DFT results

When one impact of a neutral 50 eV Ar atom on clean TiN(100) surface (incident at 75° from the normal, on a line that passes 1.63 Å from N at the top and 1.45 Å from Ti 0.2 Å below the top, slab at 0 K) is calculated with r2SCAN molecular dynamics (remark: one trajectory, not a mean), the kinetic energy of the remaining atoms at the end of the simulation (213 fs) is 1.81 eV, the final ΔE$_{pot}$ (t = 213 fs) is 1.46 eV and the energy lost to the surrounding solid (modeled as damping) by the end of the simulation at 213 fs is 1.04 eV.

We ran r2SCAN molecular dynamics on one impact of a neutral 25 eV F atom on Si(100)-(2×1) with F-saturated dimers (1 F on each dimer Si) (polar angle 0°, aim 0.1 Å from highest Si, trajectory clearing F at 1.5 Å above the top by 0.59 Å and Si at the top by 0.10 Å, T$_{slab}$ = 0 K) (remark: one trajectory, not a mean) and found that its kinetic energy of the remaining atoms at the end of the simulation (468 fs) is 8.00 eV, its final ΔE$_{pot}$ (t = 468 fs) is 6.17 eV and its energy lost to the surrounding solid (modeled as damping) by the end of the simulation at 468 fs is 11.03 eV.

We ran r2SCAN molecular dynamics on one impact of a neutral 5 eV O atom on restructured a-Si$_{3}$N$_{4}$ with NH$_{2}$ and NH (perpendicular impact, aimed 1.12 Å laterally from a N atom lying 4.2 Å beneath the top and 0.41 Å from a Si atom 5.2 Å beneath the top, 0 K slab) (remark: the total energy wasn't well conserved; one trajectory, not a mean; a learned potential made the glass) and found that its kinetic energy of the remaining atoms at the end of the simulation (274 fs) is 2.08 eV, its final ΔE$_{pot}$ (t = 274 fs) is 0.32 eV and its energy lost to the surrounding solid (modeled as damping) by the end of the simulation at 274 fs is 2.81 eV.